Simulation summary

Calculations on MgZn$_3$O$_2$S$_2$ [C2, no. 5] with TPSS (remark: doubtful: it includes the strain energy of another functional's geometry) yield an energy relative to the composition-weighted average of Zn$_2$OS and Mg$_2$OS in their I-42d forms of -3.257 meV per atom.